* LiMg3Ti7PO16 (P1, no. 1): r2SCAN+U D_calc 3.84 g/cc, formation energy ΔE_cp relative to the most competing phases 139 meV per atom
* CdBeTe2 (Cc, no. 9): r2SCAN+rVV10 D_calc 5.63 g/cc, formation energy ΔE_cp relative to the most competing phases 18 meV per atom, cohesive energy 3.03 eV atom⁻¹
* Pb7Cr8SnO32 (P1, no. 1): r2SCAN D_calc 5.88 g/cc, cohesive energy 4.71 eV atom⁻¹
* HfTaMoPb (C2/m, no. 12): r2SCAN D_calc 12.94 g/cc, cohesive energy 5.78 eV atom⁻¹, DOS at the Fermi level 0.821 per eV per atom
* PdIn2O4 (P2_1/c, no. 14): r2SCAN+rVV10 D_calc 7.72 g/cc, cohesive energy 4.49 eV atom⁻¹
* CuMg9O10 (C2/m, no. 12): r2SCAN+U D_calc 3.94 g/cc, formation energy ΔE_cp relative to the most competing phases 21 meV per atom
* Ir2TaGa (Fm-3m, no. 225): r2SCAN D_calc 17.16 g/cc, formation energy ΔE_cp relative to the most competing phases 246 meV per atom, cohesive energy 6.67 eV atom⁻¹, DOS at the Fermi level 0.66 per eV per atom
* BaAs2 (P2_1/c, no. 14): r2SCAN+rVV10 D_calc 5.32 g/cc, formation energy ΔE_cp relative to the most competing phases 1 meV per atom, cohesive energy 3.77 eV atom⁻¹